First-principles data

When an aluminum atom occupying a lanthanum lattice site (Al_La) in A-type La2O3 (charge -1, spin 1/2, about Cs symmetry, nucleus: La with 7 O at 2.41 to 2.94 Å, with the most spin, mean of 2 alike) is calculated with PBEsol on HSE06 geometries (remark: hardly checked against measurements for such a metal; the cell is far too small for this state; the orbital term is left out, and may be large; the isotropic part lacks core polarization), the ¹³⁹La Fermi contact hyperfine coupling is 24.8 MHz and the b(¹³⁹La) (A∥ = a_iso + 2b) is 8.75 MHz.